We ran r2SCAN on Rh₃AgSn₂ (P3̄m1) (slab: large) and found that its DFT-r2SCAN H₂O adsorption energy is -0.42 eV, its DFT-r2SCAN NH₃ adsorption energy is -0.65 eV and its r2SCAN adsorption energy difference (H₂O minus NH₃) is 0.23 eV.

When Ni₁₂Zn₄B(1 1 1) surface (Im3̄m) (slab: large) is calculated with r2SCAN, the DFT-r2SCAN H₂O adsorption energy is -0.51 eV, the DFT-r2SCAN NH₃ adsorption energy is -1.25 eV and the r2SCAN adsorption energy difference (H₂O minus NH₃) is 0.74 eV.

We ran r2SCAN on the (001) surface of Ti2Ru2Rh2Ga3 (I4/mmm) (slab: large) and found that its DFT-r2SCAN H₂O adsorption energy is -0.40 eV, its DFT-r2SCAN NH₃ adsorption energy is -0.70 eV and its r2SCAN adsorption energy difference (H₂O minus NH₃) is 0.30 eV.

When the (011) surface of Ni25RhPt5AuGe30BAs (Pm) (slab: large) is calculated with r2SCAN, the DFT-r2SCAN H₂O adsorption energy is -0.50 eV, the DFT-r2SCAN NH₃ adsorption energy is -1.29 eV and the r2SCAN adsorption energy difference (H₂O minus NH₃) is 0.79 eV.

When Rh₂Ir₂Cu(0001) surface (P3̄m1) (slab: large) is calculated with r2SCAN, the DFT-r2SCAN H₂O adsorption energy is -0.48 eV.

We ran r2SCAN on Ni₁₆Ge₁₄BAs(0 2 1) surface (Pm) (slab: large) and found that its DFT-r2SCAN H₂O adsorption energy is -0.51 eV, its DFT-r2SCAN NH₃ adsorption energy is -0.95 eV and its r2SCAN adsorption energy difference (H₂O minus NH₃) is 0.44 eV.

When the (001) surface of CoPt5P (P4/mmm) (slab: large) is calculated with r2SCAN, the DFT-r2SCAN H₂O adsorption energy is -0.19 eV, the DFT-r2SCAN NH₃ adsorption energy is -0.53 eV and the r2SCAN adsorption energy difference (H₂O minus NH₃) is 0.34 eV.

We ran r2SCAN on NiPtO₂(011̄2) surface (R3̄m) (slab: large) and found that its DFT-r2SCAN H₂O adsorption energy is -0.64 eV, its DFT-r2SCAN NH₃ adsorption energy is -0.94 eV and its r2SCAN adsorption energy difference (H₂O minus NH₃) is 0.30 eV.

When NiPt(0001) surface (P3̄m1) (slab: large) is calculated with r2SCAN, the DFT-r2SCAN H₂O adsorption energy is -0.29 eV.

We ran r2SCAN on the (01-1) surface of Ni24Pt7AuGe30SiB (P1) (slab: large) and found that its DFT-r2SCAN H₂O adsorption energy is -0.51 eV, its DFT-r2SCAN NH₃ adsorption energy is -1.13 eV and its r2SCAN adsorption energy difference (H₂O minus NH₃) is 0.62 eV.

We ran r2SCAN on Mn₃Ir(0001) surface (P6₃/mmc) and found that its DFT-r2SCAN H₂O adsorption energy is -0.49 eV, its DFT-r2SCAN NH₃ adsorption energy is -0.76 eV and its r2SCAN adsorption energy difference (H₂O minus NH₃) is 0.28 eV.

We ran r2SCAN on CoIrSi₂(0 1 1) surface (P2₁/m) (slab: large) and found that its DFT-r2SCAN H₂O adsorption energy is -0.66 eV, its DFT-r2SCAN NH₃ adsorption energy is -1.23 eV and its r2SCAN adsorption energy difference (H₂O minus NH₃) is 0.56 eV.